Simulation summary

Ga3AlP4 in P-43m, interstitial F, an ordered alloy | DD-RSH-CAM (remark: a lower state may be missing; this method missed its lab check) | transition level ε(1-/1+) measured from the VBM: 0.56 eV | transition level ε(1-/1+) measured down from the CBM: 1.81 eV
O2* → 2 O* on EtCp-precovered Rh(211) (1.7 EtCp/nm²), A = 1.78 nm² | rev-vdW-DF2 (remark: this method missed its lab check on clean surfaces' barriers; it may split as it lands) | E_a from the adsorbed reactant: 0.16 eV